DFT (PBEsol) gives an Au<sub>2</sub>InSn(100) slab in Pmmn (8.5 Å film) a work function of 4.45 eV.
revPBE0 gives P substituting for O (site 1 of 2) in Ni2FeTaO6 in R3 (1 in 24) (remark: doubtful) a theoretical widest gap near the Fermi level of 2.203 eV.
HSE06 hybrid DFT predicts that Mo substituting for Fe in FePd3 in P63/mmc (1 in 6) (remark: doubtful: it includes the strain energy of another functional's geometry) has a substitution energy of 0.98 eV.
HISS gives the (100) surface of ZnTa2O6 in Imm2 (8.4 Å film) a theoretical smallest direct gap of 5.656 eV. Measurements on bulk ZnTa2O6 (Pbcn) find a band gap of 4.36 eV.